(111) face of Cu₂O with no preadsorbed species, etch step *Cu + *OH + HCl(g) → *Cu-Cl + H2O(g) (HCl turning OH into H2O; once the site has reacted with 1 HCl), 1.24 nm² surface cell | r²SCAN+rVV10 (remark: not checked against measurements; a barrierless path may exist; a higher saddle may lie on the way; other bonds change too; the saddle covers only a later part of the step; the saddle covers only part of the step; the surface is metastable, as it has a lower form) | reverse barrier (from the adsorbed products) 0.97 eV
a Si dangling bond (backed by two Si and one O) near the interface of HfO2/SiO2 on Si(001) (model 2), 0.5 Å into the Si from interface 1, the upper (001) face of Si against SiO2, total charge 0, reaction: Si• + NH3 → Si-NH2 + H | HSE06 hybrid DFT (remark: one path at one site in one model; the bonds that change differ from those named; the released atom ends up bonded, not free; not checked against measurements) | reverse barrier 1.44 eV
bare (-111) surface of monoclinic ZrO₂, etch step *ZrF + HF(g) → *ZrF-F + H (on 1 O), where F is shared with Zr (HF splitting its H-F bond; once the site has reacted with 1 HF), 1.33 nm² surface cell | rev-vdW-DF2//r²SCAN+rVV10 (remark: not checked against measurements; a higher saddle may lie on the way; the saddle covers only a later part of the step; the saddle covers only part of the step) | reverse barrier 0.05 eV
Si0.5Ge0.5(100)-(2×1), with one F on each dimer atom, etch step (*Ge)(*Si)(*SiF)GeF + F(g) → (*Ge)(*Si)GeF2 + *SiF• (F• breaking the Ge-Si dimer bond, from the Ge side), at a site where one Ge atom starts bonded to F at 1.74, Si at 2.40, Si at 2.47, Ge at 2.44 Å, 1.22 nm² cell | HSE06-D3(BJ)//r²SCAN+rVV10 with a ωB97M-V cluster correction (remark: r2SCAN+rVV10 missed its lab check on barriers; a barrierless path may exist; a lower path may exist; any barrier to the etchant's arrival is left out; its electronic state is in doubt; one random arrangement of the alloy; semilocal DFT tends to lower or remove radicals' barriers; the saddle covers only a later part of the step; the saddle covers only part of the step) | reverse barrier 0.63 eV
bare rutile TiO2(110), reaction H2 → H* + H* (dissociative adsorption), 1.15 nm² cell | r²SCAN+rVV10 (remark: this method missed its lab check on barriers; a product with both H on O may be much lower; sensitive to the slab's thickness) | reverse barrier 0.31 eV
Si(110) with a monolayer of F (one on each outermost Si atom), etch step (*Si)(*SiF)2SiF + F2(g) → (*Si)(*SiF)SiF2 + *SiF2 (F2 breaking the Si-Si chain bond), 1.25 nm² surface cell | rev-vdW-DF2//r²SCAN+rVV10 (remark: r2SCAN+rVV10 missed its lab check on barriers; a lower path may exist; for an etchant aimed at that atom, though a free one may go elsewhere; the molecule's second half may instead land elsewhere or escape) | reverse barrier 6.46 eV
Ge dangling bond with three Ge back-bonds in the near-interface region of Ge(001) covered by Al₂O₃, 0.7 Å into the Ge from interface 1, the upper (001) face of Ge against Al2O3, total charge 0, reaction: Ge-H + H2O → Ge-OH + H2 | r²SCAN+rVV10 (remark: one path at one site in one model; an end point may not be fully relaxed; the climb out of an intermediate well exceeds this barrier; more than one step, with one saddle converged; not checked against measurements) | reverse barrier 0.97 eV
bare AlN(10-10), etch step CF3I(g) → CF2 (on 1 Al) + F (on 1 Al) + I (on 1 Al), where the CF2 is held only through its F, with no bond from its C to the surface (CF3I breaking its C-I bond), 0.93 nm² cell | RPBE//r²SCAN+rVV10 (remark: not checked against measurements; a far lower form of the product probably exists) | reverse barrier 0.73 eV
O vacancy near the SiO₂/Si₀.₇₅Ge₀.₂₅(001) interface, with Si₀.₇₅Ge₀.₂₅ strained to Si, 5.7 Å into the amorphous SiO2 from interface 1, total charge 0, reaction: Si-Si + HF → Si-F + H-Si | HISS (remark: one path at one site in one model; an end point may not be fully relaxed; not checked against measurements) | reverse barrier 4.35 eV
unsaturated bond on a Ga atom bonded to three N atoms, close to the interface of SiO₂ on the polar faces of GaN, 0.7 Å into the GaN from interface 1, the Ga face, (0001), of GaN against SiO2, total charge 0, reaction: among the atoms of Ga• + HF, a step that breaks N-Ga, Ga-F and O-H and forms Ga-H, Ga-F and Ga-O | LC-ωPBE (remark: one path at one site in one model; a more direct path may be much lower; the climb out of an intermediate well exceeds this barrier; more than one step, with one saddle converged; not checked against measurements) | reverse barrier 0.68 eV
Re(0001) with a terrace Cl coverage of 5.7 nm⁻², etch step *ReO3 + *Cl → ReO3Cl(g) (the Re is an adatom, and takes Cl from the terrace), 1.05 nm² surface cell | rev-vdW-DF2//r²SCAN+rVV10 (remark: not checked against measurements; a higher saddle may lie on the way; its electronic state is in doubt) | reverse barrier (from the adsorbed products) 0.53 eV
α-cristobalite SiO2(101) with 4.9 single silanols per nm², etch step (*NH)2(*O)SiF + HF(g) + HF(g) → (*NH)2SiF2 + *OH + HF(g) (HF breaking the Si-O back bond, with a second HF as the proton's relay; NH in place of two of the site's O neighbours), 1.63 nm² cell | HSE06-D3(BJ)//r²SCAN+rVV10 with a ωB97M-V cluster correction (remark: r2SCAN+rVV10 missed its lab check on barriers; a higher saddle may lie on the way; the saddle covers only a later part of the step; the saddle covers only part of the step) | reverse barrier (from the adsorbed products) 1.25 eV
InAs(111)B-2×2 free of foreign adsorbates, reaction Sb(CH3)3(g) → Sb(CH3)2* + CH3* (dissociative adsorption) at two atoms of one trimer (bare As and bare As), 1.92 nm² surface cell | RPBE//r²SCAN+rVV10 (remark: r2SCAN+rVV10 missed its lab check on barriers; other bonds change too) | reverse barrier 1.59 eV
(100)-oriented ZrN with a clean surface, etch step *Zr + *NH2 + HCl(g) → *Zr-Cl + NH3(g) (HCl turning NH2 into NH3; once the site has reacted with 2 HCl), 1.36 nm² surface cell | RPBE//r²SCAN+rVV10 (remark: not checked against measurements; a barrierless path may exist; a higher saddle may lie on the way; the saddle covers only a later part of the step; the saddle covers only part of the step) | reverse barrier (from the adsorbed products) 1.93 eV
Si dangling bond back-bonded to one Ge, one O and one Si near the interface of HfO₂/SiO₂ on Si₀.₇₅Ge₀.₂₅(001) pseudomorphically strained to Si, 0.6 Å into the Si0.75Ge0.25 from interface 1, the upper (001) face of Si0.75Ge0.25 against SiO2, total charge 0, reaction: Si• + H2O → Si-OH + H | r²SCAN+rVV10 (remark: one path at one site in one model; the released atom ends up bonded, not free; an end point may not be fully relaxed; the products have a lower arrangement; not checked against measurements) | reverse barrier 0.60 eV
regular Hf–O bond near the a-HfO₂/monolayer MoS₂ interface, 2.1 Å into the amorphous HfO2 from interface 1, total charge 0, reaction: Hf-O + HF → Hf-F + H-O | HSE06+D3(BJ) (remark: one path at one site in one model; a doubtful saddle; no saddle lies above both ends; not checked against measurements) | reverse barrier 1.31 eV